Simulation summary

According to a mean-field microkinetic model on r2SCAN+rVV10//rev-vdW-DF2 (worse than guessing on published processes), thermal ALD of Rh on Rh(111) from Rh(MeCp)(chd), then N2H4 (doses: 10 Pa for 2 s then 100 Pa for 10 s, with 5 s purges, chd: 1,3-cyclohexadiene) (remark: this model missed its lab check; the model has no sink for the precursor's carbon, so any that stays limits growth; the slab's lower magnetic state isn't used; no growth of Rh, with solid C favoured; that may be false, as this functional puts deposition too far uphill) has a net Rh growth per cycle (100 °C) of 0.00 atoms/nm², a net Rh growth per cycle (200 °C) of 0.00 atoms/nm² and a net Rh growth per cycle (300 °C) of 0.00 atoms/nm².